DFT results

Co5Rh4 (100) (I4/mmm), 7.7 Å thick film / WC / total magnetic moment per atom 1.21 Bohr magnetons per atom
FeGaV, (110) slab, ≈10 Å thick, Ga → Al substitution at the outermost Ga sites / r²SCAN (remark: doubtful) / total magnetic moment per atom 0.18 Bohr magnetons per atom
Al5NiRh6 (010) (Cmmm), 12.6 Å thick film / HSE06 / total magnetic moment per atom 0.17 Bohr magnetons per atom
RuIrCo4 (Amm2), (010) surface, 6.5 Å film / GGA-PBEsol / total magnetic moment per atom 1.25 Bohr magnetons per atom
FeNi5Pd2 (I4/mmm) / PBEsol+SOC / total magnetic moment per atom 0.79 Bohr magnetons per atom
Fe6Ge2Si (10-10) (P-62m), 11.2 Å thick film / HSEsol / total magnetic moment per atom 1.69 Bohr magnetons per atom
CuGd3O6 (110) (P-1), 11.8 Å thick film / HSE06 / total magnetic moment per atom 2.10 Bohr magnetons per atom
AlB2-type B2Tb / BLYP+U+SOC / total magnetic moment per atom 2.07 Bohr magnetons per atom
MnNiS4 (C2/m) / GAM / total magnetic moment per atom 0.44 Bohr magnetons per atom
Co2Cu2Ni (110) (I4mm), 3.5 Å thick film / GGA-PBEsol / total magnetic moment per atom 0.86 Bohr magnetons per atom
AmI2 (001) (P21/c), 7.6 Å thick film / GGA-PBEsol / total magnetic moment per atom 2.33 Bohr magnetons per atom
AsCoO4 (110) (Imma), 4.0 Å thick film / GGA-PBEsol / total magnetic moment per atom 0.33 Bohr magnetons per atom